DFT results

Calculations on hydrogen at an interstitial site in Mg₂Pd₂₁P₆ [Fm-3m] with r²SCAN yield a H binding energy (one added atom) of -0.21 eV, a relaxation volume of one H interstitial of 3.1 Å³ and a Δμ_tot of the cell upon incorporation of a single H atom of 0.00 μ_B.